Simulation summary

| Formula | Symmetry | Case | Theory | Remark | Result |
|---|---|---|---|---|---|
| orthorhombic HfAl | Cmcm | chemical (antisite) disorder, S$_{LRO}$ = 0.75, versus 1 for the ordered crystal and 0 for random site occupancy, static ions, orientational average | PBEsol + Kubo-Greenwood | not checked against measurements; a cell changed shape, which a film might not allow | residual electrical resistivity 156 uOhm cm |
| subsurface interstitial H under the ferromagnetic Co(0001) surface | - | 2.1 H atoms/nm², most stable site 2.15 to 4.3 Å deep | r2SCAN+rVV10 on rescaled rev-vdW-DF2 geometries | the same calculation in rev-vdW-DF2 missed its lab check on pure metals | ΔE$_{abs}$ for ½ H$_2$(g) → H(abs) (exothermic negative) 0.10 eV; energy difference ΔE with respect to H at the surface adsorption site 0.69 eV |
| EtSH adsorbed on Si(100)-(2×1), with one H on each dimer atom | - | coverage 0.85 per nm², intact | RPA+rSE@PBEsol//r2SCAN+rVV10 | not checked against measurements | energy of adsorption, negative when adsorption is favorable -0.30 eV |
| the gas-phase reaction Ag(NMe2) → Ag + NMe2 | - | - | PBE0-D3(BJ) | - | length of the Ag-N bond to the dissociating ligand before dissociation 2.063 Å; total Wiberg-Mayer bond order to the leaving ligand 0.77; relaxed bond stiffness (inverse compliance) of the bond being cleaved 167 N/m; q$_{Bader}$(LG), reactant (LG = leaving group) -0.38 e; electronic dissociation energy to frozen fragments 108 kJ/mol |
| gas-phase dissociative electron attachment e⁻ + SbMe2(NCO) → SbMe2 + NCO⁻ | - | - | ωB97M-V//ωB97X-D3(BJ) | not checked against measurements | thermochemical onset at 0 K 0.01 eV |
| the gas-phase dissociative electron attachment e⁻ + AlHBr → AlBr⁻ + H | - | - | PBE0-D3(BJ)//ωB97X-D3(BJ) | not checked against measurements | thermochemical onset at 0 K 1.16 eV |
| amorphous indium-gallium oxide (1:5 In:Ga) | - | Ga atom (neighbours O at 1.87, 1.87, 1.88 and 1.96 Å; nearest metal Ga at 2.92 Å; 3.53 Å from the defect) at an O vacancy holding one H (charge 0; as H on metal; the missing O was bonded to 3 Ga; nearest metals Ga at 1.7 Å, Ga at 1.8 Å, Ga at 2.2 Å, Ga at 3.4 Å and Ga at 3.5 Å) | LAK on r2SCAN geometries | not checked against measurements; a learned potential made the glass; it may ionize in a larger cell; the isotropic part lacks core polarization; this form is never the stable one in HSE06 | ⁶⁹Ga isotropic hyperfine coupling constant 671 MHz; smallest-magnitude principal value of the ⁶⁹Ga hyperfine tensor 643 MHz; ⁶⁹Ga hyperfine tensor eigenvalue of second-largest magnitude 646 MHz; gallium-69 principal hyperfine parameter A of largest magnitude 725 MHz |
| interstitial H atom near the interface of a Si$_2$N$_2$O layer on Si(001) | - | distance to interface 2 = 4.5 Å, in a-Si$_2$N$_2$O, CN(N) = 1 at q = +1, CN(Si) = 2 at q = -1 | HSE | one site in one model; one charge is only metastable; its depth differs with its charge; this method missed its lab check; includes rebonding | offset ΔQ of the potential energy minima in the configuration coordinate diagram, +1/0 7.6 amu^½ Å |
| Os2Al3 | I4/mmm | - | r2SCAN+SOC + Boltzmann transport | the same calculation in r2SCAN missed its lab check | ρ$_a$(673 K), phonon-limited 38.9 uOhm cm; phonon-limited electrical resistivity along c at 673 K 159 uOhm cm; orientationally averaged phonon-limited resistivity at 673 K 52.1 uOhm cm |
| nitrogen substituting for oxygen in amorphous InGaZnO$_4$ with a low density of 5.24 g/cm³ | - | O site, first shell in the undefected cell: 2 Zn at 1.99, 2.00 Å + 2 In at 2.05, 2.16 Å | r²SCAN | a learned potential made the glass; not checked against measurements, and a related check on crystals missed; a single hole may be bound too weakly; one site in one model | (1+/0) CTL below the CBM 0.91 eV; (0/1−) CTL below the CBM 0.55 eV; (1+/0) CTL above the VBM 0.36 eV; (0/1−) CTL above the VBM 0.72 eV |
| alpha-quartz silica | - | Ga–H defect pair (Ga$_\text{Si}$–H$_\text{i}$), charge +1, spin 1/2, about C1 symmetry, nucleus: O with 2 Si at 1.59 to 1.64 Å, 2.53 Å from the atom with the most spin | HSE | HSE06, which gave the structure, may spread the hole too far | net p-electron spin within the atom's projector augmented-wave sphere 0.074 electrons |
| the reaction CHCHCCH* → CHCHCC* + H* on Co/Si-terminated CoSi2(110) | - | - | RPBE//rev-vdW-DF2 | not checked against measurements | surface reaction energy ΔE, each adsorbate in its own cell 1.00 eV |
| bare Ru(0001) | - | reaction HfI4 → HfI3* + I* at a full inhibitor layer of acetylacetone (enol) (bound by Hacac → C5H7O2* + ½ H2; 2.5 per nm²), 1.57 nm² cell, gas at 10 Pa | transition-state theory on r2SCAN+rVV10 | not checked against measurements; from a constrained structure, not a true saddle; other bonds change too; the inhibitors move aside, over an unknown barrier; the product can fall back, so it assumes a further step that takes 1 s; with estimated vibrations | log10 of net reaction events per site per second at 150 °C, disregarding competing reactions 4.0; log10 of net reaction events per site per second at 250 °C, disregarding competing reactions 3.9; log10 of net reaction events per site per second at 350 °C, disregarding competing reactions 3.2 |
| amorphous multicomponent oxide with In, Ga and Zn cations in a mole ratio of 2:1:2 | - | In atom (bonded to 5 O at 2.06 to 2.28 Å), sample 4, generated by quenching, no defect introduced | HSE06 on r2SCAN geometries | such values missed their lab check, which had only other elements; a learned potential made the glass | ¹¹⁵In NQCC (C_Q) 255 MHz |
| O segregant at the Ti-terminated Ru(0001)/TiN(111) coincidence interface | - | one solute atom per 1.01 nm², with TiN strained 0.3% and 0.3% to fit a 16:13 surface-cell match at 13.9° rotation | r²SCAN | this method missed its lab check; an idealized interface, with no sites tried inside the TiN; the conductor would break within itself first | effect of solute on work of separation, per solute atom, Rice-Wang (positive = cohesion-enhancing, negative = embrittling), TiN-side fracture surface carrying the solute -3.07 eV; ΔW$_{sep}$/A, solute on the TiN fracture surface -0.49 J/m² |
| •N=Si2 center near the Si$_3$N$_4$ interface with polar Al$_{0.25}$Ga$_{0.75}$N surfaces | - | 4.8 Å into the amorphous Si3N4 from interface 2, the N face, (000-1), of Al0.25Ga0.75N against Si3N4, total charge 0, reaction: N• + H2 → N-H + H | LC-ωPBE | one path at one site in one model; not checked against measurements | E$_a$ (forward) 0.17 eV; E$_a$,rev 0.70 eV; reaction energy (negative = exothermic) -0.53 eV |